{"formula": "DyCuSn", "sg": "P6_3mc, no. 186", "xc": "hybrid DFT (HSE06)", "density of states N(E) averaged over approximately EF ± 0.2 eV [states/eV per atom]": 0.116, "near-EF spin polarization [%]": 39.08, "maximum site-projected spin moment [Bohr magnetons]": 5.051}
{"formula": "Pd4In3Al", "sg": "P4/mmm", "xc": "SOGGA", "density of states N(E) averaged over approximately EF ± 0.2 eV [states/eV per atom]": 0.342}
{"formula": "Ca2PdAu", "sg": "P2_1/m, no. 11", "xc": "WC", "density of states N(E) averaged over approximately EF ± 0.2 eV [states/eV per atom]": 0.377}
{"formula": "Sr6Rh2Ag", "sg": "P-31m", "case": "(10-11) surface, 9.5 Å film", "xc": "DFT (r2SCAN)", "density of states N(E) averaged over approximately EF ± 0.2 eV [states/eV per atom]": 0.601}
{"formula": "Sr3InAlSi2", "sg": "Imm2, no. 44", "xc": "HSE12", "density of states N(E) averaged over approximately EF ± 0.2 eV [states/eV per atom]": 0.219}
{"formula": "(100) SrRh2SiAs surface", "sg": "I4mm, no. 107", "case": "8.2 Å film", "xc": "DFT (PBEsol)", "density of states N(E) averaged over approximately EF ± 0.2 eV [states/eV per atom]": 0.572}
{"formula": "(100) Ba2Cu3O5 surface", "sg": "Cmmm, no. 65", "case": "4.0 Å film", "xc": "DFT (LDA)", "density of states N(E) averaged over approximately EF ± 0.2 eV [states/eV per atom]": 0.651}
{"formula": "Mg2LaAs2", "case": "(10-11) surface slab, about 10 Å thick (on the ordered crystal's own axes)", "xc": "r²SCAN-L", "density of states N(E) averaged over approximately EF ± 0.2 eV [states/eV per atom]": 0.479}
{"formula": "HfAuAg", "sg": "P4/mmm", "xc": "vdW-DF", "density of states N(E) averaged over approximately EF ± 0.2 eV [states/eV per atom]": 0.522}
{"formula": "Ir8Rh", "sg": "I4/mmm", "case": "(100) surface, 8.1 Å film", "xc": "DFT (r2SCAN)", "density of states N(E) averaged over approximately EF ± 0.2 eV [states/eV per atom]": 1.127}
{"formula": "(100) Ni5Ge surface", "sg": "Cmmm, no. 65", "case": "10.6 Å film", "xc": "DFT (r2SCAN)", "density of states N(E) averaged over approximately EF ± 0.2 eV [states/eV per atom]": 0.900, "near-EF spin polarization [%]": -55.93, "maximum site-projected spin moment [Bohr magnetons]": 0.614}
{"formula": "(100) PdGeBi surface", "sg": "C2/m, no. 12", "case": "13.1 Å film", "xc": "hybrid DFT (HSE06)", "density of states N(E) averaged over approximately EF ± 0.2 eV [states/eV per atom]": 0.320}
{"formula": "(10-11) Rh4Co surface", "sg": "R-3m, no. 166", "case": "9.2 Å film", "xc": "DFT (PBEsol)", "density of states N(E) averaged over approximately EF ± 0.2 eV [states/eV per atom]": 1.560, "near-EF spin polarization [%]": -9.44, "maximum site-projected spin moment [Bohr magnetons]": 1.806}
{"formula": "Sr6AlSb2", "sg": "P-62m", "case": "(10-10) surface, 14.9 Å film", "xc": "DFT (PBEsol)", "density of states N(E) averaged over approximately EF ± 0.2 eV [states/eV per atom]": 0.726}
{"formula": "RuCu2Al6", "sg": "P-3m1, no. 164", "xc": "optB88-vdW", "remark": "doubtful", "density of states N(E) averaged over approximately EF ± 0.2 eV [states/eV per atom]": 0.379}
{"formula": "(100) CaAuCuGe2 surface", "sg": "I-4m2, no. 119", "case": "6.3 Å film", "xc": "HSE03", "density of states N(E) averaged over approximately EF ± 0.2 eV [states/eV per atom]": 0.287}